Computed values

* Li2AcAlS4 (No. 152): r2SCAN average volume per atom 21.7 Å^3/atom
* Li2Ni5TiO8 (No. 71): r2SCAN average volume per atom 8.9 Å^3/atom